Simulation summary

melt-quenched amorphous InGaZnO4 (quench rate 270 K/ps), O atom (neighbours Zn at 1.92 Å (which has 4 O), In at 2.08 Å (6 O), In at 2.09 Å (5 O)), defect-free quenched model 5 in its rearranged, lower-energy state, convolved with a 1 eV broadening function, energy axis calibrated on the observed ZnO peak
functional: LAK with a full core hole on r2SCAN geometries
remark: not checked against measurements; a learned potential made the glass
O K-edge absorption intensity at the top of peak 1 of 2 (as a cross section): 0.93 Mb
X-ray absorption cross-section σ at the 2nd of 2 O K-edge peaks: 0.79 Mb

amorphous In-Zn oxide (In:Zn = 1:2), O atom (neighbours In at 2.13 Å (which has 6 O), In at 2.17 Å (5 O), In at 2.27 Å (6 O), In at 2.27 Å (6 O)), defect-free, quenched sample 3, 1 eV broadening, energy scale calibrated to ZnO's measured peak
functional: r2SCAN with a full core hole
remark: not checked against measurements; a learned potential made the glass
O K-edge absorption intensity at the top of peak 1 of 3 (as a cross section): 1.10 Mb
X-ray absorption cross-section σ at the 2nd of 3 O K-edge peaks: 1.05 Mb
oxygen K-edge X-ray absorption cross section at peak 3 of 3: 0.36 Mb